DFT results

A (001) slab of potassium monouranate (K$_{2}$UO$_{4}$) (I4/mmm) (19.8 Å thin film) was studied in HSE12, where its ionization energy equals 5.14 eV.